1. CdZn3O4 (space group Cm), +2% uniaxial strain along [100]: PET-OMAD-S+D3(BJ) (machine-learned potential) energy relative to the unstrained cell 1.335 meV/atom, uniaxial stress, positive in tension 1.744 GPa
2. NiCo<sub>4</sub>Rh (space group #156), uniaxial [1-100] strain of +0.75%: PET-OMat-S (machine-learned potential) energy relative to the unstrained cell 0.574 meV/atom, uniaxial stress, positive in tension 2.079 GPa
3. AlGa<sub>3</sub>Zn<sub>2</sub>O<sub>8</sub> (space group #166), +1.5% biaxial strain parallel to (0001), zero out-of-plane strain: GGA-PBEsol energy relative to the unstrained cell 6.003 meV/atom, mean in-plane stress, positive in tension 6.521 GPa
4. PbIn<sub>2</sub>P<sub>2</sub> (space group #63), uniaxial [100] strain of +0.8%: PET-OMat-S (machine-learned potential) energy relative to the unstrained cell 0.405 meV/atom, uniaxial stress, positive in tension 0.621 GPa
5. WMoS4 (space group P-6m2), +2.4% uniaxial strain along [0001]: DFT-LDA energy relative to the unstrained cell 1.004 meV/atom, uniaxial stress, positive in tension 0.995 GPa
6. WSeTe (space group #164), (0001) plane strained biaxially by +2%: rev-vdW-DF2 energy relative to the unstrained cell 10.01 meV/atom, mean in-plane stress, positive in tension 3.435 GPa
7. GeSi5 (space group P3m1), -1% biaxial strain in the (0001) plane: Tersoff (force field) energy relative to the unstrained cell 2.701 meV/atom, mean in-plane stress, positive in tension -2.147 GPa
8. Al<sub>4</sub>Ni<sub>2</sub>CoCu (space group #47), +2% [010] uniaxial strain, lateral dimensions fixed: PET-OMat-S (machine-learned potential) energy relative to the unstrained cell 2.753 meV/atom, uniaxial stress, positive in tension 3.496 GPa
9. Ni<sub>3</sub>C (space group #62), uniaxial [001] strain of +1.2%: PET-MAD-S 1.6 (machine-learned potential) energy relative to the unstrained cell 0.917 meV/atom, uniaxial stress, positive in tension 2.679 GPa
10. Zn<sub>7</sub>CdS<sub>6</sub>Te<sub>2</sub> (space group #156), (11-20) plane strained biaxially by +1%: GGA-PBEsol energy relative to the unstrained cell 1.444 meV/atom, mean in-plane stress, positive in tension 1.135 GPa
11. AlIn<sub>2</sub>AsSb<sub>2</sub> (space group #156), (0001) plane strained biaxially by -0.8%: MACE-MPA-0 (machine-learned potential) energy relative to the unstrained cell 1.112 meV/atom, mean in-plane stress, positive in tension -0.712 GPa
12. In5Ga3 (space group Pmmm), +6.75% shear strain between [001] and [010]: PET-MAD-S 1.6 (machine-learned potential) energy relative to the unstrained cell 1.933 meV/atom, shear stress 0.401 GPa
13. SnMg<sub>2</sub>GeO<sub>6</sub> (space group #146), +2.25% shear deformation between [0001] and [11-20]: rigid-ion Morse (force field) energy relative to the unstrained cell 0.967 meV/atom, shear stress 1.285 GPa
14. GeSiO<sub>4</sub> (space group #65), uniaxial [001] strain of +1.2%: rigid-ion Morse (force field) energy relative to the unstrained cell 1.592 meV/atom, uniaxial stress, positive in tension 4.757 GPa
15. CoSb<sub>3</sub> skutterudite, uniaxial [111] strain of +1%: r²SCAN energy relative to the unstrained cell 1.007 meV/atom, uniaxial stress, positive in tension 1.425 GPa
16. Ti<sub>2</sub>PbCaO<sub>6</sub> (space group #99), uniaxial [110] strain of -0.75%: MACE-MPA-0 (machine-learned potential) energy relative to the unstrained cell 0.263 meV/atom, uniaxial stress, positive in tension -0.821 GPa
17. AlGa<sub>2</sub>InP<sub>4</sub> (space group #6), (010) plane strained biaxially by +1%: GFN1-xTB (tight binding) energy relative to the unstrained cell 1.923 meV/atom, mean in-plane stress, positive in tension 1.345 GPa
18. Ga<sub>3</sub>In<sub>3</sub>As<sub>5</sub>Sb (space group #6), +1.5% shear deformation between [001] and [010]: SevenNet-0 (machine-learned potential) energy relative to the unstrained cell 0.331 meV/atom, shear stress 0.255 GPa
19. Pb<sub>2</sub>Cd<sub>2</sub>CuAu (space group #22), uniaxial [001] strain of -1.5%: PET-OMAD-S (machine-learned potential) energy relative to the unstrained cell 0.623 meV/atom, uniaxial stress, positive in tension -0.608 GPa
20. α-GaLiO<sub>2</sub>, uniaxial [0001] strain of -1%: GGA-PBEsol energy relative to the unstrained cell 0.697 meV/atom, uniaxial stress, positive in tension -2.056 GPa
21. SnSi<sub>3</sub>C<sub>4</sub> (space group #215), uniaxial [111] strain of -1.2%: r²SCAN energy relative to the unstrained cell 2.510 meV/atom, uniaxial stress, positive in tension -5.686 GPa
22. VInMg<sub>2</sub>O<sub>6</sub> (space group #9), (001) plane strained biaxially by +2%: GGA-PBE energy relative to the unstrained cell 4.076 meV/atom, mean in-plane stress, positive in tension 2.625 GPa
23. TiN, (001) plane strained biaxially by +0.75%: MEAM (force field) energy relative to the unstrained cell 2.262 meV/atom, mean in-plane stress, positive in tension 4.941 GPa
24. cristobalite-type BPO4 (space group I-4), +0.5% uniaxial strain along [100]: MACE-MPA-0 (machine-learned potential) energy relative to the unstrained cell 0.105 meV/atom, uniaxial stress, positive in tension 0.615 GPa